First-principles data

Compound, Symmetry, System, Method, Remark, Result
clean (110) surface of RuAl, -, "Cl atom (in ClGe; bonded to Ge) of reacted GeCl4 (split into ClGe (on Ru) and 3 × Cl (on Al and Ru)), surface coverage 1.00 nm⁻²", r2SCAN ΔSCF on r2SCAN+rVV10 geometries, "not checked against measurements; other products may be lower; a charge-transfer final state, so the main line may lie higher", "Cl 2p3/2 binding energy shift relative to Cl bonded to Ge in gas-phase GeCl4 (work function of the adsorbate-free surface added) -3.36 eV; final-state effect on the Cl 2p3/2 core-electron binding energy shift from Cl bonded to Ge in gaseous GeCl4, with energy scales aligned by adding the adsorbate-free surface's work function -2.61 eV"
amorphous In-Zn oxide (In:Zn = 1:1), -, "O atom (bonded to 4 In; 2.70 Å from the defect) at interstitial H (charge -1; as a hydroxyl; nearest metals Zn at 2.5 Å, In at 2.6 Å, In at 2.7 Å, Zn at 2.8 Å and In at 2.8 Å)", HSE06 on r2SCAN geometries, "such values missed their lab check; a learned potential made the glass; it may ionize in a larger cell; metals trap two of the electrons, and in HSE06 such forms are almost never as stable as charge +1; includes a lasting rearrangement of the glass", C_Q(¹⁷O) -3.08 MHz
ScAl7N8, Cm, "Cr on Sc's site, an ordered alloy", DD-RSH-CAM, -, "nearest-neighbour distance d_NN of Cr (neighbour: N), charge -1 2.04 Å; Cr displacement from the ideal lattice site, charge state -1 0.07 Å"
CsCl-type AlPd, -, -, TASK, not checked against measurements, "ρ₀ × λ, isotropic constant electron mean free path 8.19 ×10⁻¹⁶ Ω m²"
Ru(0001)-(2×2) with 0.25 ML of O in hcp sites, -, "surface Ru atom (bonded to H, O and 9 Ru; 1.1 Å below the adsorbate-free surface's top heavy atom; one of 2 alike) beside reacted HBr (split into Br (on Ru) and H (on Ru)), surface coverage 0.99 nm⁻²", r2SCAN+rVV10, other products may be lower, Ru-H bond distance 1.87 Å; Ru-O bond distance 2.02 Å; shortest Ru-Ru bond distance 2.55 Å; maximum Ru–Ru bond length 2.84 Å
additional ruthenium atom in the amorphous Nb2O5 matrix, -, "energetically preferred site of each cell, arithmetic mean over cells", r2SCAN meta-GGA, not checked against measurements; a learned potential made the glass; an electronic state is unsure, triple donor level (+3/+2) above E_v 1.76 eV
amorphous SiO2 with 4.1 OH per nm², -, "etch step (*O)2SiF(OH) + HF(g) + NH3(g) → (*O)SiF2(OH) + *OH + NH3(g) (HF breaking the Si-O back bond, with NH3 as the proton's relay), at a site where one Si atom starts bonded to F at 1.59, O at 1.59, O at 1.61, O at 1.63 Å, 1.45 nm² cell", ωB97M-V//r2SCAN+rVV10, "not checked against measurements; one patch of a glass that a learned potential made; one site of one small amorphous model; the reference surface relaxed to a lower form; the surface is metastable, as it has a lower form", "total adsorption energy of both molecules before reaction, negative if bound -1.40 eV; reaction energy from the separated reactants to the separated products -0.38 eV; reaction energy ΔE = E(separated products) − E(separated reactants), best site found -0.69 eV; reaction energy from the separated reactants to the adsorbed products, before desorption -1.10 eV"
Si(100)-(2×1) with one OH and one H coadsorbed on each dimer in a non-alternating arrangement along the row, -, "C atom (in C7H6O; bonded to H and 2 C; one of 5 alike) of reacted benzaldehyde (inserted into a surface Si-Si bond), surface coverage 0.85 nm⁻²", r2SCAN on r2SCAN+rVV10 geometries, other products may be lower, net Bader charge of the carbon atom in the ground state -0.06 e; atoms-in-molecules (AIM) charge on C with the core vacancy present and its charge counted -1.25 e; core-hole-induced increase in the adsorbate's Bader electron count (overestimates CT) 0.15; max–min spread in initial-state C 1s chemical shifts among like atoms 0.17 eV